Simulation summary

barium scandium oxide (Ba₂Sc₂O₅) (space group Ima2), temperature: 300 K by r2SCAN -> frequency below which heat is carried in 100 nm grains (50%) 58 cm-1, frequency below which heat is carried in 100 nm grains (90%) 370 cm-1